* rock-salt Ga0.75Sc0.25N doped with 2.08 at.% B (cation basis), stress-free, one quasi-random Ga35Sc12BN48 cell: r²SCAN+rVV10 (remark: this method missed its lab check) relative energy with respect to the wurtzite phase 464.0 meV per formula unit
* sphalerite-structure GaN:Sc (50 at.% of cations), stress-free, one quasi-random Ga24Sc24N48 cell: DFT (PBEsol) (remark: not checked against measurements) relative energy with respect to the wurtzite phase 97.8 meV per formula unit
* layered hexagonal phase of GaN containing calcium at 8.33% and zirconium at 8.33% of the cation sites, constrained to stay flat, stress-free, one quasi-random Ga40Ca4Zr4N48 cell: DFT (LDA) (remark: not checked against measurements) relative energy with respect to the wurtzite phase 324.8 meV per formula unit
* nonpolar layered hexagonal AlN with its layers held flat and zinc substituting for 2.08% of the cations and oxygen for 2.08% of the anions, stress-free, one quasi-random Al47ZnN47O cell: DFT (r2SCAN) (remark: not checked against measurements) relative energy with respect to the wurtzite phase 229.5 meV per formula unit
* rocksalt-structured Al0.75Sc0.25N with substitutional Hf (12.5% of cation sites) and charge-compensating cation vacancies (4.17% of cation sites), stress-free, one quasi-random Al28Sc12Hf6N48 cell: DFT (PBEsol) (remark: the same calculation in r2SCAN+rVV10 missed its lab check) relative energy with respect to the wurtzite phase -10.9 meV per formula unit
* zinc blende ZnO with Be on 4.17% of the cation sites, stress-free, one quasi-random Zn46Be2O48 cell: HSE06 on r²SCAN+rVV10 geometries (remark: not checked against measurements) relative energy with respect to the wurtzite phase 21.1 meV per formula unit
* Mg+Nb co-substituted rocksalt GaN (cation-site fractions: 33.3% Mg, 16.7% Nb), stress-free, one quasi-random Ga24Mg16Nb8N48 cell: DFT (LDA) (remark: the same calculation in r2SCAN+rVV10 missed its lab check) relative energy with respect to the wurtzite phase 182.8 meV per formula unit
* Ga-doped layered hexagonal Al0.83Sc0.17N (8.33% of cation sites, layers held flat), stress-free, one quasi-random Al36Sc8Ga4N48 cell: r²SCAN+rVV10 (remark: not checked against measurements) relative energy with respect to the wurtzite phase 171.7 meV per formula unit
* sphalerite-structure Al0.67Sc0.33N:Y (12.5 at.% of cations), stress-free, one quasi-random Al26Sc16Y6N48 cell: DFT (r2SCAN) (remark: not checked against measurements) relative energy with respect to the wurtzite phase 146.6 meV per formula unit
* La-doped layered hexagonal Al0.67Sc0.33N (16.7% of cation sites, layers held flat), stress-free, one quasi-random Al24Sc16La8N48 cell: DFT (r2SCAN) (remark: not checked against measurements) relative energy with respect to the wurtzite phase 156.4 meV per formula unit
* zinc blende AlN with Ga on 8.33% of the cation sites, stress-free, one quasi-random Al44Ga4N48 cell: HSE06 on r²SCAN+rVV10 geometries (remark: not checked against measurements) relative energy with respect to the wurtzite phase 47.3 meV per formula unit
* nonpolar layered hexagonal AlN with its layers held flat and hafnium substituting for 4.17% of the cations and carbon for 4.17% of the anions, stress-free, one quasi-random Al46Hf2C2N46 cell: HSE06 on r²SCAN+rVV10 geometries (remark: not checked against measurements) relative energy with respect to the wurtzite phase 197.5 meV per formula unit
* layered hexagonal GaN (layers constrained to be planar) doped with 18.8% Be on the cation sublattice and charge-compensated by 6.25% vacancies on the N sublattice, stress-free, one quasi-random Ga39Be9N45 cell: DFT (LDA) (remark: not checked against measurements) relative energy with respect to the wurtzite phase 400.1 meV per formula unit
* rocksalt-structured GaN with substitutional Ge (12.5% of cation sites) and charge-compensating cation vacancies (4.17% of cation sites), stress-free, one quasi-random Ga40Ge6N48 cell: r²SCAN+rVV10 (remark: this method missed its lab check) relative energy with respect to the wurtzite phase 772.2 meV per formula unit
* B3-type GaN:Ge with cation-site occupancies of 6.25% Ge and 2.08% compensating vacancies, stress-free, one quasi-random Ga44Ge3N48 cell: DFT (LDA) (remark: not checked against measurements) relative energy with respect to the wurtzite phase 15.1 meV per formula unit
* Y-doped layered hexagonal GaN (50% of cation sites, layers held flat), stress-free, one quasi-random Ga24Y24N48 cell: DFT (r2SCAN) (remark: not checked against measurements) relative energy with respect to the wurtzite phase 149.3 meV per formula unit